| Crystal | Space group | System | Functional | Remark | Result |
|---|---|---|---|---|---|
| ScGa2AlN4 | Cmmm | +2% biaxial strain in the (010) plane | PET-MAD-S 1.6 (machine-learned potential) | - | energy relative to the unstrained cell 9.246 meV/atom; mean in-plane stress, positive in tension 7.444 GPa |
| InGeGaTe3 | I4mm | +2% biaxial strain in the (100) plane | PBEsol | - | energy relative to the unstrained cell 3.464 meV/atom; mean in-plane stress, positive in tension 1.175 GPa |
| Cs2LiInF6 | P-3m1 | +2.25% shear strain between [11-20] and [0001] | vdW-DF-cx | - | energy relative to the unstrained cell 0.146 meV/atom; shear stress 0.114 GPa |
| BaCaF2 | R-3m | +1.6% uniaxial strain along [11-20] | LDA | - | energy relative to the unstrained cell 0.767 meV/atom; uniaxial stress, positive in tension 0.715 GPa |
| Pb2Ti3O8 | C2/m | +0.5% biaxial strain in the (010) plane | r²SCAN | - | energy relative to the unstrained cell 0.290 meV/atom; mean in-plane stress, positive in tension 0.701 GPa |
| beta-BeO | - | +3% uniaxial strain along [100] | LDA | - | energy relative to the unstrained cell 5.239 meV/atom; uniaxial stress, positive in tension 8.418 GPa |
| Sc2AlF9 | P-3m1 | -0.8% biaxial strain in the (0001) plane | LDA | - | energy relative to the unstrained cell 0.675 meV/atom; mean in-plane stress, positive in tension -0.924 GPa |
| BiTeS | C2/m | +3.6% uniaxial strain along [010] | LDA | - | energy relative to the unstrained cell 5.123 meV/atom; uniaxial stress, positive in tension 1.546 GPa |
| GaAl2P3 | P3m1 | -3.6% biaxial strain in the (0001) plane, other dimensions held | PET-MAD-S 1.6+D3(BJ) (machine-learned potential) | - | energy relative to the unstrained cell 36.85 meV/atom; mean in-plane stress, positive in tension -8.858 GPa |
| CaMg2H6 | P4/mmm | +1.6% biaxial strain in the (110) plane | PET-MAD-S 1.6 (machine-learned potential) | - | energy relative to the unstrained cell 1.955 meV/atom; mean in-plane stress, positive in tension 1.626 GPa |
| Mg3ZnO4 | R-3m | -1% uniaxial strain along [0001] | PBEsol | - | energy relative to the unstrained cell 1.019 meV/atom; uniaxial stress, positive in tension -3.017 GPa |
| MgCd3Te4 | P3m1 | -1% uniaxial strain along [1-100] | PBEsol | - | energy relative to the unstrained cell 0.390 meV/atom; uniaxial stress, positive in tension -0.365 GPa |
| r-BN | R3m | +3% uniaxial strain along [11-20], other dimensions held | GFN1-xTB (tight binding) | - | energy relative to the unstrained cell 20.53 meV/atom; uniaxial stress, positive in tension 23.02 GPa |
| Al5P3Sb2 | R3m | -3% biaxial strain in the (10-10) plane | r²SCAN | - | energy relative to the unstrained cell 20.93 meV/atom; mean in-plane stress, positive in tension -4.809 GPa |
| cuprite (Cu2O) | - | +3% biaxial strain in the (110) plane, other dimensions held | rigid-ion Morse (force field) | - | energy relative to the unstrained cell 15.30 meV/atom; mean in-plane stress, positive in tension 5.811 GPa |
| WPd3 | I4/mmm | +2% uniaxial strain along [110], other dimensions held | EAM (force field) | - | energy relative to the unstrained cell 4.420 meV/atom; uniaxial stress, positive in tension 4.223 GPa |
| Ga4AlP3As2 | R3m | -1.5% biaxial strain in the (10-10) plane | PBEsol | - | energy relative to the unstrained cell 5.004 meV/atom; mean in-plane stress, positive in tension -2.569 GPa |
| TeSe2 | R-3m | +1% uniaxial strain along [1-100] | r2SCAN+D3(BJ) | - | energy relative to the unstrained cell 0.579 meV/atom; uniaxial stress, positive in tension 0.700 GPa |
| AlB2-type TaB2 | - | -3% uniaxial strain along [11-20] | PET-MAD-S 1.6 (machine-learned potential) | - | energy relative to the unstrained cell 11.73 meV/atom; uniaxial stress, positive in tension -13.77 GPa |
| Hf2CrN3 | Immm | +1.5% biaxial strain in the (001) plane, other dimensions held | r²SCAN | doubtful: two programs disagree under PBEsol | energy relative to the unstrained cell 8.900 meV/atom |
| CrSnO2 | P63/mmc | +1.5% biaxial strain in the (11-20) plane, other dimensions held | PET-OMat-S (machine-learned potential) | - | energy relative to the unstrained cell 6.284 meV/atom; mean in-plane stress, positive in tension 4.492 GPa |
| GaAl3P2Sb2 | P-4m2 | +2% uniaxial strain along [001], other dimensions held | r²SCAN | - | energy relative to the unstrained cell 3.116 meV/atom; uniaxial stress, positive in tension 2.023 GPa |
| TaNO | C2/m | -4.5% uniaxial strain along [001], other dimensions held | PBEsol | - | energy relative to the unstrained cell 38.78 meV/atom; uniaxial stress, positive in tension -21.32 GPa |
| Zn4Se3Te | Pmm2 | +5.4% shear strain between [100] and [001] | r2SCAN+rVV10 | - | energy relative to the unstrained cell 3.304 meV/atom; shear stress 0.827 GPa |